DFT results

[ωB97M-V//ωB97X-D3(BJ)] the gas-phase dissociation CFBr2I⁻ → CFBrI⁻ + Br (remark: not checked against measurements): dissociation energy (T = 0 K) = 1.72 eV
[ωB97M-V//ωB97X-D3(BJ)] gas-phase dissociative ionization e⁻ + GaMe(OtBu) → GaMe + OtBu⁺ (rearranged) + 2 e⁻ (remark: not checked against measurements): thermochemical reaction threshold ΔE(0 K) = 8.14 eV
[PBE0-D3(BJ)] the gas-phase reaction GeH2(AsH3) → GeH2 + AsH3: initial-state Ge-As bond length for the ligand that is lost = 2.527 angstrom, summed Wiberg-Mayer bond order to the departing ligand = 0.75, relaxed force constant of the breaking bond = 78 N/m, QTAIM charge of the leaving ligand in the reactant = 0.15 e, D_e to unrelaxed fragments = 95 kJ mol⁻¹
[r2SCAN+rVV10//rev-vdW-DF2] the reaction Ru(C2H5)Cp(CO)2* + O* → Ru(CH3CH)Cp(CO)2* + OH* on Ru(0001) precovered with 7.5 O per nm², 1.59 nm² cell (remark: the same calculation in rev-vdW-DF2 missed its lab check on clean surfaces' barriers; the clean surface's cell may differ in width): coverage-induced shift of the transition-state energy from its clean-surface value, both relative to the gas phase = 1.68 eV
[r2SCAN+rVV10 with HSE06 band edges] 2H-MoS2 [P63/mmc], sodium-for-molybdenum substitution (remark: a lower state may be missing): E_ZPL (hole capture, initial charge -2) = 0.94 eV, lattice relaxation energy for hole capture by the -2 charge state = 0.05 eV, PL FWHM (300 K, hole capture, initial charge -2) = 0.12 eV
[r2SCAN ΔSCF on r2SCAN+rVV10 geometries] silanol-terminated SiO2 (α-cristobalite, (101) face) with 4.9 single ≡Si–OH sites per nm², F atom (in C2F4; bonded to C; one of 4 alike) of reacted C2F4 (turned into C2HF4O (with OH from the slab, on Si)), θ = 0.61 nm⁻² (remark: not checked against measurements; other products may be lower): F 1s core-level shift (CLS) from the line of F bound to C in gas-phase C2F4 = -2.20 eV, F 1s XPS shift due to initial-state effects, relative to C-bound F in C2F4 vapor = -0.94 eV, F 1s final-state shift (screening part only) vs. C-bonded F in C2F4(g) = -1.26 eV
[ωB97M-V/SMD//B3LYP-D4 with no outer waters] the aqueous conversion of [Al(C2H6O2)(H2O)5]³⁺ (octahedral, singlet, ligand bound by 1 alcohol OH, protonated at alcohol O and coordinated alcohol O) to [Al(C2H6O2)(H2O)4]³⁺ (octahedral, singlet, ligand bound by 2 alcohol OH, protonated at coordinated alcohol O ×2), balanced by liquid water; ligand, in any protonation state: ethylene glycol (remark: not checked against measurements): Gibbs energy change under standard-state conditions at 25 °C = 6.9 kJ mol⁻¹
[ωB97X-D3(BJ)] homogeneous gas reaction in which IrH(PF3)3 oxidatively adds H2 to afford IrH3(PF3)3: internuclear distance R(H–H) of the broken bond in the product structure = 2.13 angstrom, product Mayer bond order (MBO) for the broken H–H bond = 0.04, Ir–H internuclear separation for the product's new bond = 1.62 angstrom, Ir–H Mayer bond order in the product (new bond) = 0.77, Hirshfeld charge of the iridium atom in the product = -0.18 e
[rev-vdW-DF2] IrCp adsorbed on Si-terminated IrSi(011) (axes b < a < c) (remark: this method missed its lab check): formation energy w.r.t. Ir(s) + CH4(g) + H2(g) = 4.77 eV
[scalar-relativistic PBE0] an isolated pair of neutral K atoms, lowest electronic state found, head-on collision, by centre-of-mass energy (remark: not checked against measurements): distance of closest approach at 1000 eV = 0.4686 angstrom, distance of closest approach at 3000 eV = 0.3036 angstrom
[transition-state theory on rev-vdW-DF2//r2SCAN+rVV10] bare (110) face of tungsten, reaction Hf(NMe2)4 → Hf(NMe2)3* + NMe2* (Hf(NMe2)4 = tetrakis(dimethylamido)hafnium) at a full inhibitor layer of butylamine (bound by BuNH2 → C4H10N* + ½ H2; 6.1 per nm²), less one molecule per cell,, A = 1.48 nm², P = 10 Pa (remark: not checked against measurements; from a constrained structure, not a true saddle; with estimated vibrations): log10 k_fwd (k_fwd in s⁻¹, adsorbed reactant) at 250 °C = -56.6
[rev-vdW-DF2] elementary step *MoOBr3 → *MoOBr2 + *Br on tetragonal-phase MoSi2(110) with mixed Mo/Si termination (remark: this method puts whole depositions too far uphill): ΔE of reaction with adsorbates at infinite separation = 0.11 eV